According to DFT-r2SCAN, an In atom (bonded to 6 O; 3.59 Å from the defect) at an O vacancy holding one H (charge +1; as H on metal; the missing O was bonded to 2 In and 1 Zn; nearest metals In at 2.1 Å, In at 2.1 Å, Zn at 2.7 Å, Zn at 3.6 Å and Zn at 3.6 Å) in reduced-density amorphous InGaZnO4 (ρ = 5.53 g cm⁻³) (remark: such values missed their lab check, which had only other elements; a learned potential made the glass) has a C_Q (e²qQ/h) of ¹¹⁵In of -162 MHz and a quadrupolar asymmetry parameter ηQ of 0.46.